DFT results

## diffusion of the Si self-interstitial along the Σ9 (221)[1-10] symmetric tilt grain boundary in fluorite CoSi2
r2SCAN meta-GGA results
remark: not checked against measurements; the defect's lowest form includes an antisite, and might come apart
segregation energy relative to the same defect in bulk CoSi₂ (negative = favourable): -0.19 eV